At the r2SCAN+rVV10 level, Sn₂ZnLa₃ (Pnma) shows a mass per unit volume of 6.53 g cm⁻³, an energy above the convex hull of competing phases of 33 meV atom⁻¹, an E_coh of 4.33 eV/atom and a Fermi-level density of states of 0.40 per eV per atom.
According to optB86b-vdW, Zr₂Si (I4/mcm) has a mass per unit volume of 6.08 g cm⁻³, an energy above the convex hull of competing phases of -36 meV atom⁻¹ and a Fermi-level density of states of 0.51 per eV per atom. When Zr2Si (I4/mcm) is measured, the density is 6 g/cm³ (C16).
At the r2SCAN level, V₃C₂ (R3̄m) shows a mass per unit volume of 5.84 g cm⁻³, an energy above the convex hull of competing phases of 21 meV atom⁻¹, an E_coh of 6.45 eV/atom and a Fermi-level density of states of 0.47 per eV per atom.
According to r2SCAN+rVV10, Ni3TeSe (P21/m) has a mass per unit volume of 8.11 g cm⁻³, an energy above the convex hull of competing phases of 56 meV atom⁻¹, an E_coh of 4.16 eV/atom and a Fermi-level density of states of 0.60 per eV per atom.
At the r2SCAN level, Pd₃MnTi₄ (P4/mmm) shows a mass per unit volume of 7.86 g cm⁻³, an energy above the convex hull of competing phases of 13 meV atom⁻¹, an E_coh of 4.75 eV/atom and a Fermi-level density of states of 0.73 per eV per atom.
According to OFR2, Nb₄TiC₄ (I4/m) has a mass per unit volume of 7.05 g cm⁻³ and a Fermi-level density of states of 0.46 per eV per atom.
According to r2SCAN, FeZnLa₂O₆ (C2/m) has a mass per unit volume of 6.83 g cm⁻³, an energy above the convex hull of competing phases of -18 meV atom⁻¹ and an E_coh of 5.79 eV/atom.
According to vdW-DF-cx, Ta3NbSe2 (P4mm) has a mass per unit volume of 11.92 g cm⁻³, an energy above the convex hull of competing phases of 4 meV atom⁻¹ and a Fermi-level density of states of 0.58 per eV per atom.
According to r2SCAN, Be₂ZnTe₃ (Imm2) has a mass per unit volume of 5.27 g cm⁻³, an energy above the convex hull of competing phases of 11 meV atom⁻¹ and an E_coh of 3.14 eV/atom.
At the r2SCAN+rVV10 level, Mg2Cd2Te3Se (P-4m2) shows a mass per unit volume of 4.77 g cm⁻³, an energy above the convex hull of competing phases of 22 meV atom⁻¹ and an E_coh of 2.92 eV/atom.
At the r2SCAN level, Cd₂Ge₃O₈ (P4₃32) shows a mass per unit volume of 6.01 g cm⁻³, an energy above the convex hull of competing phases of 35 meV atom⁻¹ and an E_coh of 4.46 eV/atom.
At the r2SCAN level, MoCaN₃ (C2/m) shows a mass per unit volume of 4.23 g cm⁻³, an energy above the convex hull of competing phases of 115 meV atom⁻¹ and an E_coh of 5.17 eV/atom.
According to r2SCAN, Y2ON (R-3m) has a mass per unit volume of 6.08 g cm⁻³, an energy above the convex hull of competing phases of 27 meV atom⁻¹, an E_coh of 6.56 eV/atom and a Fermi-level density of states of 0.25 per eV per atom.
According to r2SCAN, VY₃O₆ (Cmc2₁) has a mass per unit volume of 5.13 g cm⁻³, an energy above the convex hull of competing phases of 69 meV atom⁻¹ and an E_coh of 6.92 eV/atom.
At the r2SCAN level, V₅TiC₆ (C2/m) shows a mass per unit volume of 5.71 g cm⁻³, an energy above the convex hull of competing phases of 60 meV atom⁻¹, an E_coh of 6.75 eV/atom and a Fermi-level density of states of 0.51 per eV per atom.
At the rev-vdW-DF2 level, DyICl₂ (C2/m) shows a mass per unit volume of 4.38 g cm⁻³ and an energy above the convex hull of competing phases of 27 meV atom⁻¹.